DFT results

Q: What does hybrid DFT (HSE06) give for Pt substituting for Pd (site 2 of 3) in La2Pd4Al3Si [P-4m2] (1 in 16)?
A: The ΔE$_{sub}$ is -0.53 eV.

Task: estimate the DFT (r2SCAN) result for a (110)-oriented surface of MgNi$_2$H$_3$ [Cmce] (thickness t = 6.0 Å).
Answer: calculated VBM–CBM gap 0.00 eV

Q: What does OFR2 give for LaNi$_2$Pt$_2$Ga$_6$ [Amm2]?
A: The enthalpy of formation is -0.65 eV/atom.

Q: What does DFT (LDA) give for a (100)-oriented surface of Ca$_4$Zn$_3$In [I4/mmm] (thickness t = 13.0 Å)?
A: The near-Fermi-level density of states (DOS, window half-width ≈ 0.2 eV) is 0.696 states/eV per atom.

Q: What does DFT (r2SCAN) give for Ti$_5$C$_3$P$_2$ [R$\bar{3}$m]?
A: The unit-cell parameter a is 3.173 angstrom and the c is 41.61 angstrom.

Task: estimate the DFT (r2SCAN) result for the $\mathrm{Sb_{W}}$ defect in WGe$_2$ (tungsten digermanide) [I4/mmm] (1 out of 9).
Answer: ΔE$_{sub}$ 4.23 eV

Task: estimate the hybrid DFT (HSE06) result for the (11-20) surface of Ni2CuIn2 [P3m1] (6.3 Å film).
Answer: electron work function 4.43 eV

Q: What does r2SCAN+SOC give for the $\mathrm{Ag_{Cu}}$ defect (site 1 of 2) in PtCu$_6$Zn [P$\bar{6}$m2] (1 out of 18)?
A: The near-Fermi-level density of states (DOS, window half-width ≈ 0.4 eV) is 0.335 states/eV per atom.

Task: estimate the optB88-vdW result for a neutral Sr interstitial in SrRhCoO6 [P312] (27-atom cell, from the pure elements) (remark: doubtful: it includes the strain energy of another functional's geometry).
Answer: formation energy E$_f$ -4.66 eV

Q: What does r2SCAN+SOC give for the $\mathrm{v_{Si}}^{×}$ defect (site 1 of 2) in ordered W$_{1.5}$Mo$_{0.5}$SiC$_3$ [P3m1] (48-atom cell, μ$_i$ = μ$_i$(pure element)) (remark: doubtful: it includes the strain energy of another functional's geometry)?
A: The formation energy E$_f$ is 4.20 eV.

Task: estimate the hybrid DFT (HSE06) result for Zr4Ag [I4/mmm].
Answer: near-Fermi-level density of states (DOS, window half-width ≈ 0.4 eV) 0.793 states/eV per atom

Q: What does DFT (r2SCAN) give for the $\mathrm{Br_{S}}$ defect (next to 1 Ag, 1 Cd and 2 In) in AgCd$_2$InS$_4$ [Cm] (1 out of 16)?
A: The ΔE$_{sub}$ is 0.94 eV.

Task: estimate the DFT (r2SCAN) result for a neutral C vacancy (site 1 of 3) in VTi3C3N [R3m] (32-atom cell).
Answer: near-Fermi-level density of states (DOS, window half-width ≈ 0.4 eV) 0.342 states/eV per atom

Q: What does r2SCAN+SOC give for the $\mathrm{v_{Y}}^{×}$ defect (site 2 of 2) in Y$_3$RhPd$_2$In$_2$Sn [Cm] (27-atom cell, μ$_i$ = μ$_i$(pure element)) (remark: doubtful: it includes the strain energy of another functional's geometry)?
A: The formation energy E$_f$ is 3.41 eV.

Task: estimate the DFT (r2SCAN) result for the $\mathrm{Sc_{Sb}}^{×}$ defect (site 1 of 3) in Sc$_4$Sb$_3$Se [Pmm2] (32-atom cell, μ$_i$ = μ$_i$(pure element)).
Answer: formation energy E$_f$ 4.34 eV

Q: What does DFT (LDA) give for Co substituting for Ni in Ni2GaSi [P4/mmm] (1 in 16)?
A: The near-Fermi-level density of states (DOS, window half-width ≈ 0.4 eV) is 0.303 states/eV per atom.

Q: What does DFT (r2SCAN) give for NaBa$_2$RuO$_6$ [Fm$\bar{3}$m]?
A: The calculated VBM–CBM gap is 0.00 eV.

Q: What does DFT (r2SCAN) give for a (010)-oriented surface of BaYNO [Pca2$_1$] (thickness t = 8.4 Å)?
A: The calculated lowest direct band-gap energy E$_{dir}$ is 1.429 eV.

Task: estimate the DFT (r2SCAN) result for the $\mathrm{Pb_{Ag}}$ defect in Mg$_8$LaAg$_4$ [I4/mmm] (6.25% Pb-doped).
Answer: unit-cell parameter a 9.936 angstrom, c 5.641 angstrom, mean distance between the dopant and its 10 nearest neighbours 3.026 angstrom and volumetric strain based on volume per atom 1.221 %

Q: What does MACE-MPA-0 (machine-learned potential) give for trigonal Sc4TiMnNi6 [P-3m1]?
A: The enthalpy of formation is -0.44 eV/atom.

Q: What does DFT (r2SCAN) give for the $\mathrm{v_{Ga}}^{×}$ defect (3-fold site) in YGa$_6$ [P4/nbm] (28-atom supercell)?
A: The near-Fermi-level density of states (DOS, window half-width ≈ 0.4 eV) is 0.255 states/eV per atom.

Q: What does r2SCAN+SOC give for the $\mathrm{Bi_{Nb}}$ defect in Hf$_2$NbS$_3$Te$_3$ [P3m1] (1 out of 4)?
A: The near-Fermi-level density of states (DOS, window half-width ≈ 0.4 eV) is 0.328 states/eV per atom.

Task: estimate the DFT (r2SCAN) result for TiPt$_8$ [I4/mmm].
Answer: enthalpy of formation -0.49 eV/atom

Q: What does DFT (r2SCAN) give for a (110)-oriented surface of MgSc$_4$Ag$_5$ [P4/mmm] (thickness t = 9.4 Å)?
A: The near-Fermi-level density of states (DOS, window half-width ≈ 0.2 eV) is 0.840 states/eV per atom.